First-principles data

| formula | system | functional | remark | electron affinity [eV] |
|---|---|---|---|---|
| In6S2Se3Te | two-dimensional structure, -1.2% biaxial strain in its plane | DFT-PBE | doubtful | 4.2 |
| S2W | two-dimensional structure | rSCAN | - | 4.0 |
| SeTl2 | two-dimensional structure | DFT-r2SCAN | - | 2.9 |
| In3GaSe4 | sheet | DFT-PBEsol | doubtful | 4.4 |